Computed values

Within DFT (PBEsol), CaNiMnGe2 (I-4m2) is found to have a formation energy of -0.5 eV per atom.

Within SCAN+rVV10, Li2ScGaTe4 (I-4) is found to have a volume of 32 Å³ per atom.

Within DFT (PBEsol), LaTaN2O (Ima2) is found to have a volume of 13 Å³ per atom.

Within MS-B86bl, Ag2AsGaO4 (P-3m1) is found to have a formation energy of -0.7 eV per atom.

Within DFT (PBEsol), Li2GeO3 (P212121) is found to have a bulk modulus of 68 GPa.

CaO2 (calcium peroxide) (Cmcm) (-3% isotropic strain within the (001) plane) was studied in PET-OMat-S (machine-learned potential), where its energy relative to the unstrained cell equals 12.69 meV/atom and its mean in-plane stress, positive in tension equals -5.095 GPa.

Hf3Ru (Immm) was studied in DFT (r2SCAN), where its volume equals 19 Å³ per atom.

Within PET-OMat-S (machine-learned potential), KYSe2 (R-3m) is found to have a lowest optical phonon at the zone centre (negative if imaginary) of 94.43 cm⁻¹.

Within SevenNet-l3i5 (machine-learned potential), NaAlGeO4 (I-4) is found to have a lowest optical phonon at the zone centre (negative if imaginary) of 118.4 cm⁻¹.

Within DFT (r2SCAN), Zr4AgZn (P4/mmm) is found to have a phonon-limited resistivity at 300 K of 61 μΩ cm.

InAl3P2Sb2 (Cm) was studied in SCAN+rVV10, where its volume equals 26 Å³ per atom.

RbBe2F5 (C2) was studied in DFT (r2SCAN) (remark: without LO-TO splitting), where its highest zone-center phonon equals 970 cm⁻¹.

Within PET-OMAD-S (machine-learned potential), Sr2MgLi (P4mm) is found to have an elastic constant C44 of 10.94 GPa, a Poisson's ratio (Hill average) of 0.220, a longitudinal speed of sound in a polycrystal of 3.427 km/s, a transverse speed of sound in a polycrystal of 2.054 km/s and an elastic Debye temperature of 205.5 K.

CsHSe (Pm) was studied in AK13 (remark: doubtful), where its hole mass (harmonic mean over directions) equals 1.589 m_e.

Sc2SiO5 (scandium oxyorthosilicate) (Cmc2_1) was studied in r2SCAN+rVV10, where its volume equals 11 Å³ per atom.

Within rigid-ion Morse (force field), Ba2SrCaO4 (P2/m) (shear strain of +5.4% between the [100] and [010] directions) is found to have an energy relative to the unstrained cell of 6.087 meV/atom and a shear stress of 2.031 GPa.